According to r²SCAN with semicore states, an O atom (bonded to 3 In and 1 Zn at 1.97 to 2.36 Å) in amorphous In-Zn oxide (In:Zn = 1:3) (defect-free, quenched sample 7) (remark: such values missed their lab check; a learned potential made the glass) has a quadrupole coupling C_Q of ¹⁷O of 4.08 MHz.
According to PW6B95-D3(BJ)//ωB97X-D3(BJ), the reactant complex of the gas-phase insertion IrH(PF3)4 + SiH2 → Ir(SiH3)(PF3)4 (singlet) (remark: not checked against measurements) has an enthalpy at 298 K relative to the separated reactants of -71.3 kJ/mol.
According to HSE06 on r²SCAN+rVV10 geometries, calcium-doped wurtzite ZnO (41.7% of cation sites) (stress-free, single Zn28Ca20O48 special quasirandom structure, lowest-barrier path found without constraints for polarization reversal in 48 formula units) (remark: not checked against measurements) has a switching barrier of 24.5 meV per formula unit.
At the r²SCAN ΔSCF on r²SCAN+rVV10 geometries level, a C atom (in C2H7NOSb; bonded to 3 H and N; C-N 1.47 Å) of the adsorbed product of the step O-Sb(NMe2)2* + H2O → O-Sb(NMe2)(OH)* + HNMe2 (earlier: Sb(NMe2)3 binds at O-H and loses NMe2 as HNMe2) on silanol-terminated SiO2 (α-cristobalite, (101) face) with 4.9 single ≡Si–OH sites per nm² (adsorbed at an areal density of 0.61/nm²) (remark: its lab check passed, but had no case like this; the product may have lower forms; less sure, as electrons probably drifted into a level that the hole pulls down) shows a core-level C 1s binding energy (from the vacuum level of the adsorbate-free surface, calibrated to one measured line) of 291.87 eV.
At the GGA-PBEsol level, zirconium-doped wurtzite Al0.75Sc0.25N (6.25% of the cation sites) with 2.08% compensating cation vacancies ((0001) thin film, in-plane biaxial strain -3%, one Al32Sc12Zr3N48 quasirandom supercell, homogeneous ferroelectric switching along the path through the planar h-BN-like configuration) (remark: not checked against measurements) shows a switching barrier of 344.4 meV per formula unit, an energy of the reversed state relative to the start, with the dopants left in place of 8.0 meV per formula unit and a spontaneous polarization (half the charge switched along c) of 120.0 μC/cm².
At the PBEsol on HSE06 geometries level, a complex of a zinc dopant on an aluminum site and a germanium dopant on an aluminum site in alpha-Al2O3 (charge +1, spin 1/2, about C1 symmetry, nucleus: Ge with 6 O at 1.81 to 1.96 Å, part of the defect, 3.22 Å from the atom with the most spin) shows a quadrupole coupling eQVzz/h of ⁷³Ge of 13.3 MHz and a net spin on the atom (in its Voronoi cell) of 0.000 electrons.
According to LDA, cadmium-doped wurtzite ZnS (25% of cation sites) (0 GPa, one Zn36Cd12S48 quasirandom supercell, spatially uniform +P to −P switching through P6_3/mmc) (remark: not checked against measurements) has a switching barrier of 317.5 meV per formula unit, an energy of the reversed state relative to the start, with the dopants left in place of 0.2 meV per formula unit and a spontaneous polarization (half the charge switched along c) of 63.0 μC/cm².
According to a mean-field microkinetic model on r²SCAN+rVV10//rev-vdW-DF2 (worse than guessing on published processes), thermal ALD of ScSi on Sc/Si-terminated ScSi(010) (axes c < a < b) from Sc(acac)3, then Si2H6 (doses: 10 Pa for 2 s then 100 Pa for 10 s, with 5 s purges, acac: acetylacetonate) (remark: this model missed its lab check; the model has no silicide that is richer in Si; the precursor already loosens a ligand as it lands; the model has no sink for the precursor's carbon, so any that stays limits growth; no growth of ScSi, with solid SiC favoured; that may be false, as this functional puts deposition too far uphill) has a net Sc growth per cycle (100 °C) of 0.00 atoms/nm², a net Sc growth per cycle (200 °C) of 0.00 atoms/nm², a net Sc growth per cycle (300 °C) of 0.00 atoms/nm² and a net Sc growth per cycle (400 °C) of 0.00 atoms/nm².
According to HSE, V_O with added N near the a-SiO2/a-InGaZnO4 interface (model 2) (in the amorphous InGaZnO4, 2.3 Å away from interface 1) (remark: one site in one model; the glass itself may hold the carrier; the defect moves or rebonds away from this site; includes a wider rearrangement of the stack; an unsure charge correction; this method missed its lab check) has a transition level above valence band of amorphous InGaZnO4 (+5/+1) of 1.83 eV.
According to rev-vdW-DF2, the elementary step CH3CH(CH3)OH* → CH3CH(CH2)OH* + H* on CH2CHCH2-covered Ru(0001) with 2.9 preadsorbed CH2CHCH2 per nm² (supercell area of 1.02 nm²) (remark: this method missed its lab check on clean surfaces' barriers; it binds differently on the clean surface) has an energy of the transition state less that on the clean surface, both relative to the gas of 0.46 eV.
According to r²SCAN+rVV10, a 5-atom Mn cluster on Si(111), with one CH3 on each top Si atom (lowest heaped or upright form) (remark: may include a change of the surface itself; its magnetic state differs between methods) has a shortest Mn-Mn distance within the cluster of 2.57 Å, a shortest distance to a surface H atom of 2.26 Å, a net Bader charge on the cluster of 0.06 e, a net Hirshfeld spin moment on the cluster of 22.9 μB and an adhesion energy against the free cluster frozen in this shape (positive if bound) of 0.55 eV.
According to rev-vdW-DF2//r²SCAN+rVV10, the reaction PbI* + F* + SiI4(g) → PbI2* + SiFI3(g) at a top Pb atom (originally bonded to 7 F) on β-PbF2 (111) surface (1.35 nm² supercell) (remark: not checked against measurements; may include a rearrangement of the surface) has a reaction energy of the ligand's uptake of -0.96 eV.
At the PBEsol on HSE06 geometries level, a complex of a beryllium dopant on a silicon site and a boron dopant on a carbon site in 4H-SiC (4H polytype, charge -2, spin 1/2, on the hexagonal site of Si and the quasi-cubic site of C, about Cs symmetry, nucleus: C with 4 Si at 1.88 to 1.91 Å, 3.08 Å from the atom with the most spin) shows an isotropic ¹³C hyperfine coupling a of 13.2 MHz, an axial ¹³C hyperfine coupling b (A∥ = a + 2b) of 2.93 MHz and a net spin on the atom (in its Voronoi cell) of 0.029 electrons.
At the HSE06 on r²SCAN+rVV10 geometries level, centrosymmetric orthorhombic (Pbcn) Hf0.5Zr0.5O2 with Al dopants on 6.25% and Ta dopants on 6.25% of the metal sites (on a (001) polar-phase template at -2% epitaxial strain, in its own energetically favored orientation, one Hf14Zr14Al2Ta2O64 quasirandom configuration) (remark: not checked against measurements) shows an energy relative to the polar Pca21 film of -50.8 meV per formula unit.
According to r²SCAN, a Zn atom (neighbours O at 1.97, 1.98, 2.07, 2.23 and 2.29 Å; nearest metal Zn at 2.88 Å; 2.5 Å from the defect) at interstitial H (charge +1; as a hydroxyl; nearest metals Zn at 2.3 Å, Zn at 2.4 Å, Zn at 2.5 Å, Ga at 2.8 Å and Zn at 2.8 Å) in amorphous In-Ga-Zn-O (In:Ga:Zn = 1:3:6) (remark: such values missed their lab check; a learned potential made the glass) has a quadrupole coupling C_Q of ⁶⁷Zn of -25.7 MHz and a field-gradient asymmetry η of 0.17.
According to r²SCAN, extra O atom at an interstitial site near the amorphous HfO2/amorphous In2O3 interface (on the amorphous HfO2 side of interface 1 at 2.5 Å, 2 Hf + 1 O neighbours in the +2 state and 3 Hf in the -2 state, Fermi level at the valence-band maximum of amorphous In2O3, isolated O2 molecules as reservoir) (remark: one site in one model; the defect moves or rebonds away from this site; not checked against measurements) has a formation energy (charge -1) of 1.51 eV.